Computed values

Compound, Space group, Case, Method, Result
gamma′-AlPt3, -, "point defect Sn_{Al}, on 1 of 8 sublattice sites", mBEEF, "near-Fermi-level density of states (DOS, window half-width ≈ 0.4 eV) 0.531 states/eV per atom"
Ga2IrTi5, #139, "point defect Ir_{Ga} (q = 0), cell size N_atoms = 32", HISS, "near-Fermi-level density of states (DOS, window half-width ≈ 0.4 eV) 0.505 states/eV per atom"
AsCu3Te4, #31, "point defect Pb_{As}, on 1 of 4 sublattice sites", BEEF-vdW, "near-Fermi-level density of states (DOS, window half-width ≈ 0.4 eV) 0.458 states/eV per atom"
hexagonal Si2Y, -, "point defect Ca_{Y}, on 1 of 8 sublattice sites", PBEsol, "near-Fermi-level density of states (DOS, window half-width ≈ 0.4 eV) 0.512 states/eV per atom"
Co3Ni5, P2/m, -, rev-vdW-DF2, "near-Fermi-level density of states (DOS, window half-width ≈ 0.4 eV) 1.210 states/eV per atom; spin polarization near the Fermi level -64.30 %; largest single-site spin moment (m_max) 1.635 Bohr magnetons"
hexagonal NNi3, -, -, r2SCAN, "near-Fermi-level density of states (DOS, window half-width ≈ 0.4 eV) 0.655 states/eV per atom"
AgBa2Mg3, #166, -, optB86b-vdW, "near-Fermi-level density of states (DOS, window half-width ≈ 0.4 eV) 0.867 states/eV per atom"
AlAuHfNi, #164, "point defect Zr_{Hf}, on 1 of 8 sublattice sites", optB88-vdW, "near-Fermi-level density of states (DOS, window half-width ≈ 0.4 eV) 0.459 states/eV per atom"
AgCa6Ga5, #65, -, BEEF-vdW, "near-Fermi-level density of states (DOS, window half-width ≈ 0.4 eV) 0.505 states/eV per atom"
Ca3NTe, Pm-3m, "neutral N interstitial, 40-atom cell", r²SCAN-L, "near-Fermi-level density of states (DOS, window half-width ≈ 0.4 eV) 0.317 states/eV per atom"
Mg15Y, #187, -, PBEsol, "near-Fermi-level density of states (DOS, window half-width ≈ 0.4 eV) 0.480 states/eV per atom"
Fe3Co, P4/nmm, "neutral Fe vacancy (site 1 of 3), 32-atom cell", r²SCAN+rVV10, "near-Fermi-level density of states (DOS, window half-width ≈ 0.4 eV) 0.426 states/eV per atom; spin polarization near the Fermi level -39.56 %; total spin magnetic moment of the cell 77.41 Bohr magnetons; largest single-site spin moment (m_max) 3.006 Bohr magnetons"
C3Ge2Si4Sn, #156, "point defect P_{C} (next to 1 Si), on 1 of 9 sublattice sites", PBEsol, "near-Fermi-level density of states (DOS, window half-width ≈ 0.4 eV) 0.223 states/eV per atom"
Nb2AlC MAX phase, P63/mmc, "Sn substituting for Al, 1 in 8", HSE03+SOC, "near-Fermi-level density of states (DOS, window half-width ≈ 0.4 eV) 0.317 states/eV per atom"
Al4BaZn3, #123, -, optB88-vdW, "near-Fermi-level density of states (DOS, window half-width ≈ 0.4 eV) 0.344 states/eV per atom"
In6Rh, #123, "point defect V_{In} (q = 0) (site 1 of 3), cell size N_atoms = 28", v2-sregTM, "near-Fermi-level density of states (DOS, window half-width ≈ 0.4 eV) 0.485 states/eV per atom"
PtSTe, #12, "point defect V_{Pt} (q = 0), cell size N_atoms = 36", rVV10, "near-Fermi-level density of states (DOS, window half-width ≈ 0.4 eV) 0.322 states/eV per atom"
Co9TiV2, #123, "point defect v_{Co} (q = 0) (site 1 of 4), cell size N_atoms = 48", r2SCAN, "near-Fermi-level density of states (DOS, window half-width ≈ 0.4 eV) 0.969 states/eV per atom"
CLu4O3, #221, -, SOGGA, "near-Fermi-level density of states (DOS, window half-width ≈ 0.4 eV) 0.264 states/eV per atom"
CuIrPt2Ni4Al8, C2/m, -, mBEEF, "near-Fermi-level density of states (DOS, window half-width ≈ 0.4 eV) 0.395 states/eV per atom"
L12 Co3V, -, -, SOGGA, "near-Fermi-level density of states (DOS, window half-width ≈ 0.4 eV) 1.005 states/eV per atom"
AgAl7Ca2, #99, -, HISS, "near-Fermi-level density of states (DOS, window half-width ≈ 0.4 eV) 0.189 states/eV per atom"
TaWMo4P6, P1, -, r2SCAN, "near-Fermi-level density of states (DOS, window half-width ≈ 0.4 eV) 0.427 states/eV per atom"
ScSe7Y4, #8, "point defect V_{Se} (q = 0) (site 4 of 7), cell size N_atoms = 36", SOGGA, "near-Fermi-level density of states (DOS, window half-width ≈ 0.4 eV) 0.305 states/eV per atom"